Calculated properties

Compound & Method & Remark & E_a from the adsorbed reactant [eV] \\
\hline
formation of cyclo[C(CHC)CHCHCHCH]* and H* from cyclo[C(CHCH)CHCHCHCH]* on the Ru(10-11) facet & r2SCAN+rVV10//rev-vdW-DF2 & the same calculation in rev-vdW-DF2 missed its lab check & 0.40 \\